Calculated properties

surface-hydroxylated m-HfO₂(-111) (2.3 OH_t and 2.3 OH_br per nm²), C atom (bonded to 3 H and C; 1.9 Å above the adsorbate-free surface's top heavy atom; one of 7 alike) of intact adsorbed Hf(NEt2)4, coverage 0.57 per nm² by r2SCAN ΔSCF on r2SCAN+rVV10 geometries (remark: not checked against measurements; at best metastable, as a reacted form is lower) -> core-level C 1s binding-energy shift (relative to C bonded to 3 H and C in gaseous Hf(NEt2)4) -0.77 eV, initial-state part of the C 1s shift (relative to C bonded to 3 H and C in gaseous Hf(NEt2)4) 0.27 eV, final-state (screening) part of the C 1s shift (relative to C bonded to 3 H and C in gaseous Hf(NEt2)4) -1.04 eV